Calculated properties

compound & case & functional & equilibrium length of the product's new Si-Cl bond [Å] \\
\hline
Si(111):H (1 H per top Si) & etch step (*Si)3Si• + HCl(g) → (*Si)3SiCl + H(g) (the dangling bond taking Cl from HCl), 1.15 nm² cell & r2SCAN+rVV10 & 2.09 \\